DFT results

ZrSe [P63/mmc, hexagonal] by LDA -> density of states within about 0.4 eV of the Fermi level 0.413 states/eV per atom
Nb2W2Se5Te3 [P1], P substituting for Te (site 3 of 3), 1 in 6 by r²SCAN+D3(BJ) -> density of states within about 0.4 eV of the Fermi level 0.474 states/eV per atom
famatinite-type Cu3AsSe4, sodium incorporated on the copper sublattice (site 2 of 2), 1 in 15 by r²SCAN+SOC -> density of states within about 0.4 eV of the Fermi level 0.346 states/eV per atom
Ti6PtIn [Pm-3], neutral O interstitial, 32-atom cell by r2SCAN -> density of states within about 0.4 eV of the Fermi level 1.027 states/eV per atom
Ni3Cu [C2/m, monoclinic], neutral nickel vacancy defect (next to 4 Cu and 8 Ni), 36-atom cell by PBEsol -> density of states within about 0.4 eV of the Fermi level 1.357 states/eV per atom, spin polarisation near the Fermi level -51.68 %, largest spin moment on one atom 0.563 μB
Pt12Pd3Ga [P4/mmm, tetragonal], neutral palladium vacancy defect (site 1 of 2), 32-atom cell by PBEsol -> density of states within about 0.4 eV of the Fermi level 1.162 states/eV per atom
Y7Pd2Se2 [Imm2, orthorhombic], neutral palladium vacancy defect, 33-atom cell by rev-vdW-DF2 -> density of states within about 0.4 eV of the Fermi level 0.975 states/eV per atom
Y4CS3 [I4/mmm, tetragonal] by HSE06 -> density of states within about 0.4 eV of the Fermi level 0.252 states/eV per atom
MgPd4Ag4 [I4/mmm] by WC -> density of states within about 0.4 eV of the Fermi level 0.398 states/eV per atom
dinickel boride [I4/mcm, tetragonal], indium incorporated on the boron sublattice, 1 in 8 by r2SCAN -> density of states within about 0.4 eV of the Fermi level 0.686 states/eV per atom
SnPt3Se8 [P-3m1], neutral Se vacancy (site 1 of 4), 36-atom cell by SCAN+rVV10 -> density of states within about 0.4 eV of the Fermi level 0.199 states/eV per atom
Nb2Mn3Al [P63/mmc] by r2SCAN -> density of states within about 0.4 eV of the Fermi level 0.960 states/eV per atom, spin polarisation near the Fermi level -6.73 %, largest spin moment on one atom 2.283 μB
MnZnGa2 [P4/mmm, tetragonal], mercury incorporated on the zinc sublattice, 1 in 8 by WC -> density of states within about 0.4 eV of the Fermi level 0.318 states/eV per atom, net spin moment of the cell 0.000 μB, largest spin moment on one atom 3.260 μB
Hf6Ir5Rh [P-1] by HSEsol -> density of states within about 0.4 eV of the Fermi level 0.357 states/eV per atom
CaLa2Zn [P4mm, tetragonal], neutral lanthanum on the calcium site, 32-atom cell by r2SCAN -> density of states within about 0.4 eV of the Fermi level 1.126 states/eV per atom
SrAuAl4Ge2 [R-3m, rhombohedral], neutral gold on the germanium site, 32-atom cell by BLYP -> density of states within about 0.4 eV of the Fermi level 0.242 states/eV per atom
Zr3TiCu2Au6 [I4mm, tetragonal] by PBEsol -> density of states within about 0.4 eV of the Fermi level 0.536 states/eV per atom, spin polarisation near the Fermi level 14.45 %, largest spin moment on one atom 0.509 μB, energy of mixing from Zr2CuAu3 and Ti2CuAu3 in the P4mm structure 8.047 meV/atom
MoPt5 [P-62m] by r²SCAN+SOC -> density of states within about 0.4 eV of the Fermi level 0.965 states/eV per atom
Ti3TaIn2C2 [P3m1, trigonal] by vdW-DF2 -> density of states within about 0.4 eV of the Fermi level 0.400 states/eV per atom
CuAuSn [I4/mmm, tetragonal], lithium incorporated on the gold sublattice, 1 in 10 by vdW-DF-cx -> density of states within about 0.4 eV of the Fermi level 0.312 states/eV per atom
NiBiTe [Pmn21, orthorhombic], cobalt incorporated on the nickel sublattice, 1 in 8 by HSE12s -> density of states within about 0.4 eV of the Fermi level 0.407 states/eV per atom
Ta5As2P3 [P-6m2], B substituting for P (site 2 of 2), 1 in 9 by r2SCAN -> density of states within about 0.4 eV of the Fermi level 0.353 states/eV per atom
La2Ag3Cu2 [C2/m, monoclinic], gold incorporated on the silver sublattice (11-fold site), 1 in 12 by HSE06 -> density of states within about 0.4 eV of the Fermi level 0.503 states/eV per atom
tetragonal dichromium boride, antimony incorporated on the chromium sublattice, 1 in 16 by PBEsol -> density of states within about 0.4 eV of the Fermi level 0.799 states/eV per atom
MgHfAl2 [P4/mmm], Ag substituting for Mg, 1 in 8 by OFR2 -> density of states within about 0.4 eV of the Fermi level 0.313 states/eV per atom
Mo6CoPt [P4/mmm, tetragonal], neutral interstitial carbon atom, 32-atom cell by PBEsol -> density of states within about 0.4 eV of the Fermi level 0.940 states/eV per atom
Co2AlSi2 [P-3m1, trigonal], magnesium incorporated on the cobalt sublattice, 1 in 12 by HSE06 -> density of states within about 0.4 eV of the Fermi level 0.178 states/eV per atom
Ba2GaSn6 [Fm-3m, cubic], aluminum incorporated on the gallium sublattice, 1 in 4 by optB88-vdW -> density of states within about 0.4 eV of the Fermi level 0.530 states/eV per atom
CaRh2GeP [I4mm, tetragonal], indium incorporated on the germanium sublattice, 20% In by r2SCAN -> density of states within about 0.4 eV of the Fermi level 0.444 states/eV per atom
La2AuCu4Si3 [C222, orthorhombic], aluminum incorporated on the silicon sublattice (5-fold site), 1 in 9 by HSE06 -> density of states within about 0.4 eV of the Fermi level 0.336 states/eV per atom
Ca2Mg3Pd [R-3m, rhombohedral], zinc incorporated on the magnesium sublattice, 8.33% Zn by PBEsol -> density of states within about 0.4 eV of the Fermi level 0.629 states/eV per atom
HfCu8In3 [Cm, monoclinic], zinc incorporated on the indium sublattice (next to 12 Cu, 3 Hf and 1 In), 1 in 9 by r²SCAN+SOC -> density of states within about 0.4 eV of the Fermi level 0.232 states/eV per atom